Calculated properties

Compound, Case, Theory, Remark, Activation barrier [eV], Reverse barrier (from the adsorbed products) [eV]
otherwise adsorbate-free Ge(001)-(2×1), "reaction F* + H* → HF(g) (recombinative desorption) at facing atoms of two dimer rows (Ge-F and Sn-H), 2.56 nm² cell", rev-vdW-DF2//r2SCAN+rVV10, r2SCAN+rVV10 missed its lab check on barriers, 1.15, 0.77